DFT results

crystal & space group & system & theory & remark & result \\
\hline
Ca2Ti3O8 & C2/m & (110) surface plane, 10.4 Å thin film & r2SCAN+D3(BJ) & - & valence band maximum below the vacuum level 6.30 eV \\
Hf2TaS3Te3 & Cm & nanosheet, 1-layer & r2SCAN+rVV10 & doubtful & electron work function 4.72 eV \\
ScCuIn & P63/mmc & - & BEEF-vdW & - & average DOS within approximately ±0.2 eV of the Fermi level 0.794 states/eV per atom \\
LaAg3Zn2 & P6/mmm & La(Ag)^×, 36-atom supercell, referenced to the pure elements & hybrid DFT (HSE06) & doubtful: it includes the strain energy of another functional's geometry & formation energy 1.01 eV \\
TiFeCuAl & F-43m & - & rMS-RPBEl & - & average DOS within approximately ±0.2 eV of the Fermi level 0.737 states/eV per atom; average electron speed at the Fermi level 3.383 10⁵ m/s \\
BaIrCu & C2/m & Sr substituting for Ba, 1 in 12 & DFT (PBEsol) & - & substitutional energy -0.11 eV \\
Ba2LaTaO6 & R-3 & Co(Ta), substituted fraction x = 1/4 & DFT (PBEsol) & - & total magnetization of the cell 2 Bohr magnetons; maximum spin magnetic moment on a single atom 1.353 Bohr magnetons \\
HfTi3Bi2P2 & P3m1 & (11-20) surface plane, 5.5 Å thin film & r2SCAN+D3(BJ)+SOC & doubtful: it includes the strain energy of another functional's geometry & specific surface energy 1.70 J m⁻² \\
LiYI2Br2 & P2/m & - & HSE06+D3 & - & average volume per atom 34.6 Å³/atom \\
RhGeO4 & Cmmm & - & SevenNet-l3i5 (machine-learned potential) & - & ΔH_f -1.11 eV atom⁻¹ \\
BeSb2 & C2/c & - & MACE-MPA-0 (machine-learned potential) & - & ΔH_f 0.07 eV atom⁻¹ \\
orthorhombic CaGe2O5 & - & vanadium dopant on a Ge site (6-fold site), substituted fraction x = 1/8 & DFT (LDA) & - & total magnetization of the cell 1 Bohr magnetons; maximum spin magnetic moment on a single atom 0.909 Bohr magnetons \\
W3Se2S3Te & Cm & - & PET-OMat-S+D3(BJ) (machine-learned potential) & - & arithmetic mean of the Voigt and Reuss shear moduli 31.86 GPa; VRH Young's modulus 79.16 GPa; maximum phonon frequency at Γ (simulation cell) 409.9 cm^-1; ΔE_mix vs. Cm W3Se5Te and Cm W3S5Te -6.120 meV atom⁻¹; ν_VRH 0.242 \\
LiLuPdGe & F-43m & Zr(Lu), substituted fraction x = 1/8 & BEEF-vdW & doubtful: it includes the strain energy of another functional's geometry & substitutional energy 0.69 eV \\
CmPd3 & Pm-3m & - & OFR2 & not the ground state & average DOS within approximately ±0.2 eV of the Fermi level 0.439 states/eV per atom; average electron speed at the Fermi level 4.728 10⁵ m/s; degree of spin polarisation around E_F 3.27 %; maximum spin magnetic moment on a single atom 6.689 Bohr magnetons \\
Ti3SnO8 & P2 & N(O) (site 2 of 4), substituted fraction x = 1/32 & DFT (r2SCAN) & - & a 4.603 Å; b-axis lattice constant 5.595 Å; cell length c 4.985 Å; average nearest-neighbor distance at the 3-coordinate dopant site 2.033 Å; ΔV_atom/V_atom 0.474 % \\